First-principles data

[rev-vdW-DF2] Hf(CH3O)(MeCp)2 adsorbed on Si-terminated HfSi(210) (axes b < c < a): r(C–O) within the adsorbate = 1.44 Å